{"compound": "monoclinic digallium pentatelluride", "space_group": "C2/c, no. 15", "method": "rVV10", "volume [Å³ per atom]": 33.1}